Computed values

## InAlGaSe3 (No. 8)
HSE06+D3 results
energy relative to the composition-weighted average of InGa2Se3 and InAl2Se3 in their C2/m forms: -3.390 meV atom⁻¹